[HISS] Y2AgAuS4 (Pm): computed electronic band gap = 2.76 eV